gas-phase ligand-exchange reaction ReF6 + BH3 → ReHF5 + BH2F by ωB97M-V//ωB97X-D3(BJ) (remark: not checked against measurements; strong spin-orbit coupling is left out) => transition-state enthalpy (298 K, doublet, step 2 of 2) relative to infinitely separated reactants -39.1 kJ/mol
rhenium (space group No. 194), freestanding 4.02-nm-thick (0001)-oriented thin film, 18 atomic layers, 300 K, current along [11-20], by projection on atomic spheres by r2SCAN (remark: a lower magnetic state may have been missed) => fraction of the ballistic conductance carried by layer 1 from the top 6.7 %, fraction of the ballistic conductance carried by layer 2 from the top 4.5 %, fraction of the ballistic conductance carried by layer 3 from the top 5.6 %, fraction of the ballistic conductance carried by layer 4 from the top 5.3 %, fraction of the ballistic conductance carried by layer 5 from the top 5.8 %, fraction of the ballistic conductance carried by layer 6 from the top 5.3 %
hydroxyl-covered MgO(111) with a starting bridging OH coverage of 13.1 nm⁻², after HCl adsorption to 4.4 nm⁻², removal of one surface atom as H2O(g), 0.92 nm² cell by HSE06//r2SCAN+rVV10 (remark: not checked against measurements; a rebuilt layer, which a real surface needn't reach; an upper bound) => energy of removal at the most favourable site found, using surface ligands where any are needed 0.71 eV
the reaction Ru(C6H6)(tmm)(g) + 4 CH3CH(CH3)OH(g) → Ru(s) + 4 CH3C(CH2)OH(g) + 5 C2H4(g), tmm: trimethylenemethane by rev-vdW-DF2 (remark: this method missed its lab check, putting depositions too far uphill) => ΔEel for the reaction 4.37 eV, ΔG_rxn (200 °C, each gas at 1 bar) 0.58 eV, ΔG_rxn (300 °C, each gas at 1 bar) -0.12 eV, ΔG_rxn (400 °C, each gas at 1 bar) -0.82 eV
interstitial H in a stack of amorphous HfO2 and amorphous SiO2 between TiN(001) electrodes with 1.7 more O per nm², 4.0 Å from the electrode's outer plane at interface 1 (with the amorphous HfO2), in the amorphous HfO2, 8.6×10¹³ per cm² by LAK (remark: one site in one model; includes a wider rearrangement of the stack; only one void was searched; not checked against measurements) => formation energy with EF at the electrode Fermi level, relative to H2 molecules -0.13 eV
I-covered Si(100) at 3.4 I atoms/nm², starting from the clean p(2×2) buckled-dimer surface, removal of one surface atom as SiI2(g), 1.18 nm² cell by RPBE//r2SCAN+rVV10 (remark: not checked against measurements; an upper bound) => energy of removal at the most favourable site found, using surface ligands where any are needed 4.13 eV
substrate-free GeO2 film (tetragonal rutile, P42/mnm) with (110) orientation and 4 layers of cations, 2×1 cell, with 2 NH3 taken up on each face per 36 Å² cell by r2SCAN+rVV10 (remark: not checked against measurements; sensitive to the arrangement of H; the k-mesh can miss a band edge) => bulk-referenced electron affinity (average of the two surfaces) 3.40 eV
amorphous ZrO2, reaction Zr-O + HBr → Zr-Br + H-O of one molecule with one Zr-O bond, at one 1.96 Å bond picked for a low transition state, with the attacked Zr bonded to 6 O, and the leaving O to 2 Zr at an angle of 146° to the bond by PBE0-D3(BJ) on r2SCAN+rVV10 geometries (remark: not checked against measurements; a learned potential made the glass; other bonds change too; the search is unsure in glasses with a metal) => pre-reaction complex (PRC) formation energy from the free gas molecule and the empty glass host 1.06 eV
perovskite BaZrO3 with 1 Al and 1 Ta both substituting for Zr per 8 formula units, lowest arrangement found, stress-free, space group Pm-3m by r2SCAN+rVV10 (remark: not checked against measurements) => average Ta bond length 2.002 angstrom, shortest Ta–X bond (X = any bonded atom) 2.002 angstrom, Ta-site ECoN 6, Δr_max(Ta) from the ideal site 0.00 angstrom, Δr_max(O) from the ideal site 0.07 angstrom
Bi_2 on hydroxylated monoclinic HfO2(-111) (2.3 terminal, 2.3 bridging OH per nm²), lowest form found, unreacted with the surface by r2SCAN+rVV10 (remark: this method missed its lab check) => Eb = [n E_adatom/slab − E_cluster/slab − (n − 1) E_slab]/n 1.01 eV, reaction energy for cluster(N) → cluster(N−1) + isolated adatom, all adsorbed 2.02 eV, binding energy per atom relative to free atoms (positive = bound) 1.69 eV
the aqueous cleavage of the Si-Si bond of SiH(OH)2-SiH3 (a cluster model of silicon) by HF with H3O⁺, 3 further explicit waters, etchant at 1 mol/L, its parts already together, associative path by LC-ωPBE-D3(BJ)/SMD//B3LYP-D4 (remark: this method missed its lab check; the change with temperature is unreliable) => log10 of the Eyring rate constant per bond (s⁻¹) at 80 °C and 1 M preassociated etchant -6.5
a Ge vacancy near the interface of SiO2 on relaxed Si0.25Ge0.75(001), 4.7 Å into the Si0.25Ge0.75 from interface 2, at a site bonded to 3 Ge + 1 Si, Fermi level at the VBM of Si0.25Ge0.75, against Ge by r2SCAN (remark: one site in one model; includes a wider rearrangement of the stack; not converged with the cell's size; not checked against measurements) => E_f (q = -1) 3.08 eV, E_f (q = -3) 4.11 eV, E_f (q = -4) 5.02 eV
non-crystalline In-Ga oxide of metal composition In:Ga = 2:1, In atom (neighbours O at 2.11, 2.11, 2.15, 2.21 and 2.55 Å; H at 1.79 Å; nearest metal Ga at 3.10 Å; 1.79 Å from the defect) at interstitial H (charge -1; as H on metal; nearest metals In at 1.8 Å, In at 1.8 Å, Ga at 3.0 Å, Ga at 3.1 Å and In at 3.3 Å) by LAK ΔSCF on r2SCAN geometries (remark: not checked against measurements; a learned potential made the glass; usually not the lowest form at this charge; without the cell's charged background, about 0.2 eV higher per unit of positive charge) => ΔEB(In 3d) with respect to the pristine-film In average -0.27 eV
solute SiF3-SiH(SiH3)2 in liquid H2O, before any attack on the bond shown by the dash by ωB97M-V/SMD//B3LYP-D4 => Si(central)–Si(leaving) Wiberg index 0.93, charge of the central Si in Knizia's intrinsic atomic orbital scheme 1.71 e, intrinsic atomic orbital (IAO) charge of the departing silicon -0.08 e, ε_HOMO -10.146 eV, LUMO energy (may be a diffuse state) 0.851 eV
[Ce(C2H4NO2)3(H2O)3] (solvent: water), tricapped trigonal prismatic, doublet, ligand bound by 3 amine N and 3 carboxyl O; ligand, in any protonation state: glycinate by ωB97M-V/SMD//B3LYP-D4 with no outer waters => min. WBI, Ce–O(ligand carboxyl) 0.35, highest Wiberg bond index for coordination of the ligand's carboxyl oxygen to cerium 0.41, lowest Ce–N_amine Wiberg bond index 0.31, highest Wiberg bond order from Ce to the ligand's amine N 0.32, smallest Wiberg bond order among the Ce–OH2 bonds 0.23, maximum Ce–OH₂ Wiberg bond index 0.26
quartz (silica) (space group No. 154), vacancy–zirconium defect pair (VO–ZrSi), in its lowest form at each charge by DD-r2SCAN (remark: the supercell may bias an open shell's anisotropy; not checked against measurements) => minimum principal component of the elastic dipole tensor, charge state -1, Fermi level at the valence band maximum (positive for expansion) -0.8 eV, intermediate principal component of the defect elastic dipole in charge state -1, Fermi energy at the valence-band maximum, positive for a defect that expands the host 5.4 eV, P1 in the -1 charge state for EF = Ev (elastic dipole principal values ordered P1 ≥ P2 ≥ P3, positive for dilatation of the crystal) 8.1 eV
LiF(100), ligand transfer F* + Zn(acac)2 → acac* + ZnF(acac), which hands acac to a top Li atom (originally bonded to 5 F), 1.18 nm² cell by ωB97M-V//r2SCAN+rVV10 (remark: not checked against measurements; crowded by its periodic images) => adsorption energy E_ads prior to reaction, with negative values for exothermic adsorption -1.20 eV
bare amorphous InGaZnO4, recoil ejection of O from the surface, kick along the outward normal to the O atom, which has 2 O-Ga bonds to the surface and lies 0.38 Å below the highest atom, 1.16 nm² cell at 0 K, one trajectory after a recoil of 7.416 eV by r2SCAN molecular dynamics (remark: a learned potential made the glass) => spin moment inside the atomic spheres of the oxygen at 5.94 fs 0.00 Bohr magnetons, spin moment inside the atomic spheres of the oxygen at 13.4 fs 0.00 Bohr magnetons, spin moment inside the atomic spheres of the oxygen at 23.64 fs 1.25 Bohr magnetons, spin moment inside the atomic spheres of the oxygen at 33.7 fs 1.34 Bohr magnetons, spin moment inside the atomic spheres of the oxygen at 49.91 fs 1.44 Bohr magnetons, spin moment inside the atomic spheres of the oxygen at 65.3 fs 1.49 Bohr magnetons
single C atom inserted into amorphous W36Si14N50, mean over cells, without zero-point energy by RPBE on rescaled r2SCAN geometries (remark: not checked against measurements; a cell of the glass isn't fully settled; a most stable site has a host atom moved to another place, and a lower one may have been missed; the glass itself settled at a site, which makes this unsure; a learned potential made the glass) => dissolution energy at the most stable site, per atom, with diamond as reference 0.02 eV
amorphous Ga-Zn oxide (Ga:Zn = 2:1), O atom (bonded to 2 Ga and 2 Zn; 2.77 Å from the defect) at interstitial H (charge +1; as a hydroxyl; nearest metals Zn at 2.3 Å, Ga at 2.4 Å, Ga at 2.9 Å, Zn at 3.0 Å and Ga at 3.1 Å) by r2SCAN (remark: not checked against measurements; a learned potential made the glass; includes a lasting rearrangement of the glass; without the cell's charged background, about 0.2 eV higher per unit of positive charge; with the core hole its sign may differ) => initial-state O 1s core-level binding energy shift relative to the O average in the defect-free film 0.43 eV, change in the atom's initial-state O 1s binding energy on introducing the defect -0.01 eV
non-crystalline In–Ga–Zn oxide with [In]:[Ga]:[Zn] = 1:3:2, O atom (bonded to 3 Ga; 2.81 Å from the defect) at an O vacancy holding two H (charge 0; as two H on metals; the missing O was bonded to 1 Ga and 3 Zn; nearest metals Zn at 1.7 Å, Zn at 2.0 Å, Ga at 2.3 Å, Zn at 2.9 Å and Ga at 3.2 Å) by HSE06 on r2SCAN geometries (remark: such values missed their lab check; a learned potential made the glass; the sign means little, as η is near 1) => ¹⁷O C_Q -3.82 MHz
zinc-blende indium arsenide, cobalt atom occupying an indium lattice site (CoIn), charge -1, 3 unpaired electrons by HSE06 (partly with r2SCAN force constants) + T-matrix (remark: not checked against measurements; the defect's scattering is probably a little low; a charged defect's resonance can depend on the cell's size; leaves out scattering by the defect's spin or reorientation) => frequency of the lowest phonon-scattering resonance, sharp or broad, determined from scattering phase shifts 2.5 THz
the reaction MoH2Cp2* → MoHCp2* + H* on Si-terminated tetragonal MoSi2(112) precovered with 3.6 N(CH3)2 per nm², 1.65 nm² cell by harmonic transition-state theory on r2SCAN+rVV10//rev-vdW-DF2 (remark: the same calculation in rev-vdW-DF2 missed its lab check on clean surfaces' barriers; may be too fast, as any rise to the separated fragments isn't counted) => lg(k_fwd/s⁻¹) at 200 °C 5.1, lg(k_fwd/s⁻¹) at 300 °C 6.5, lg(k_fwd/s⁻¹) at 400 °C 7.4
Ni(CH2CHCH2)2 on the Ni/Si-terminated NiSi(010) surface (b < a < c setting) by r2SCAN+rVV10//rev-vdW-DF2 (remark: the same calculation in rev-vdW-DF2 missed its lab check; some starts fell apart, so it may be short-lived) => adsorption energy E_ads (negative = bound) -4.00 eV, formation energy w.r.t. Ni(s) + CH4(g) + H2(g) 4.07 eV